{"formula": "Y2Sc4In2PN", "sg": "I4/mmm", "xc": "r2SCAN", "remark": "doubtful: the cell and its end members may not have kept one structure", "mixing energy relative to YSc2InN and YSc2InP in the P4/mmm structure [meV/atom]": -6.340}